DFT results

HSE06 (VASP, on a learned potential's structure) predicts that O migration along the O–Si⁴⁺–O path at the Si(001)/SiO₂ interface in the +1 charge state under +2.0% strain (model B, around site 16, Si–O–Si angles 143° and 152°) has a defect formation energy E_form (atom referenced to its energy in c-Si, reference host in the same charge state) of 4.27 eV and a reaction energy of the hop of 0.213 eV.